DFT results

[r2SCAN+rVV10, for the best-conducting or the mean polarisation] BaCuSn2 (space group No. 63) (remark: above a zero of ε1 at 2.35 eV that is too damped to count): lowest plasmon energy for the most conductive or the average polarisation = 11.43 eV
[phonons alone in r2SCAN, at 300 K] LaScSi3 (space group No. 63): electron MFP at room temperature from r²SCAN = 6.7 nm
[r2SCAN meta-GGA] FeCo6Al5 (space group No. 164) (remark: the magnetic order is undecided): net spin moment = 0.00 μB per atom
[r2SCAN+DMFT at 600 K with a fixed double counting] Tc8Co (space group No. 139) (remark: with mostly assumed scattering): electronic contribution to the thermal conductivity of the paramagnetic phase at 600 K (DMFT) = 109.9 W/(m·K)
[HSE06 hybrid DFT] Cd2B2O5 (space group No. 2): aa component of the lattice thermal conductivity tensor at room temperature (phonon Boltzmann equation, DFT-HSE06) = 2.69 W/(m·K), HSE06 phonon thermal conductivity in the b direction at room temperature from Boltzmann transport theory = 2.17 W/(m·K), component of the lattice thermal conductivity tensor along c at room temperature (DFT-HSE06, BTE) = 2.25 W/(m·K), phonon mean free path at 50% cumulative lattice thermal conductivity at room temperature (BTE, HSE06) = 19.6 nm, isotropic average of κl at room temperature in the absence of isotopic disorder (HSE06 Boltzmann transport calculation) = 2.41 W/(m·K), proportion of heat-carrying phonon scattering due to 4-phonon interactions at room temperature (Peierls-Boltzmann equation, HSE06 hybrid functional) = 17.6 %
[Boltzmann equation in r2SCAN+rVV10] Mg3Al2Se6 (space group No. 166), temperature: 300: orientation-averaged phonon thermal conductivity at room temperature from r²SCAN Boltzmann transport calculations = 4.97 W/(m·K), r2SCAN Boltzmann-equation mean phonon linewidth relative to frequency at room temperature = 2.04 %, relative coherence contribution to the lattice thermal conductivity at room temperature (BTE, r2SCAN) = 3.40 %
[r2SCAN meta-GGA] YPtSb (space group No. 216): compression modulus = 108 GPa
[the bands' velocities (r2SCAN, with PBEsol's spin-orbit correction)] Hf3Sn (space group No. 139): plasma frequency ωp (r²SCAN, with any spin-orbit correction) = 3.77 eV